First-principles data

Zr2RuVN4 (P3m1, trigonal); MS-B86bl; density of states within about 0.2 eV of the Fermi energy 0.563 states/eV per atom
IrAl5 (Pmmm, orthorhombic), +2.4% equibiaxial strain in (010), other strain components zero; HSE06; density of states within about 0.2 eV of the Fermi energy 0.318 states/eV per atom; ΔE vs. the undeformed cell 14.21 meV atom⁻¹; average in-plane stress (tensile positive) 6.224 GPa